Computed values

GAM predicts that the (11-20) face of BaIrSbO6 [P312, no. 149] (slab thickness = 10.6 Å) has a valence band maximum below the vacuum level of 5.33 eV.